1. hexagonal close-packed zinc: revPBE (ρλ)_ab 10.55 10⁻¹⁶ Ω m², ρλ along the c-axis 6.592 10⁻¹⁶ Ω m²